DFT results

Formula	Case	Functional	Remark	Result
hydroxylated bixbyite In2O3(111), with 3.4 bridging OH per nm²	reaction O-H* + Ti(NMe2)4 → O-Ti(NMe2)3* + HNMe2 (first ligand exchange), 1.78 nm² cell	rev-vdW-DF2//r2SCAN+rVV10	r2SCAN+rVV10 missed its lab check on barriers; a barrierless path may exist; a lower path may exist; other bonds change too	forward reaction barrier from the adsorbed state 0.25 eV; apparent activation energy (TS relative to the separated reactants) -0.88 eV; E$_{b}$,rev referenced to the adsorbed products 1.23 eV; overall energy barrier including desorption (largest rise from any state to a later one) 0.57 eV
an extra Li atom in amorphous Hf41Si11N48	relaxed from the largest voids, mean over sites	PBEsol on r2SCAN geometries	the same calculation in r2SCAN missed its lab check; a learned potential made the glass; single hops understate the barrier to diffusion	minimum single-hop barrier 1.29 eV; solution energy at the saddle point of the lowest-barrier hop, relative to bulk Li 0.67 eV
A-type lanthanum oxide	substitutional N on the O site, net spin 0 μB at charge +5 and 1 μB at charge +4	DFT-HSE06	an unsure charge correction; the host also self-traps holes; such barriers missed their lab check, and real ones can be far lower	classical hole-capture energy barrier from the crossing of the configuration-coordinate curves, initial charge +4 0.02 eV; Marcus barrier for hole capture in charge state +4 0.03 eV
reaction Hf(CH3O)(MeCp)(CH3)* → Hf(CH3O)(CH3)* + (MeCp)* on Si-terminated HfSi(210) (axes b < c < a)	-	rev-vdW-DF2	this method missed its lab check; the barrier may be too low, as DFT didn't follow the whole path; a much lower path may exist	reaction barrier measured from the adsorbed reactant 1.85 eV